HSE06 predicts that Pd₂SnS₃ [P3̄m1] has a calculated band gap of 0.00 eV.

r²SCAN+rVV10 gives C₉H₂₄Cl₂N₂O [P1̄] a calculated band gap of 5.98 eV.

HSE06 gives Ba₃Sn₂As₄ [C2/c] a calculated band gap of 1.05 eV.

GW (G0W0@r²SCAN) gives CaMg₂Bi₂ [P3̄m1] a calculated band gap of 1.48 eV.